DFT results

BaAg2Si2 (space group P4/nmm); r²SCAN; Ba 5d PDOS at EF (states/eV/Ba atom) 0.44; Ag 4d PDOS at EF (states/eV/Ag atom) 0.10; Si 3p PDOS at EF (states/eV/Si atom) 0.60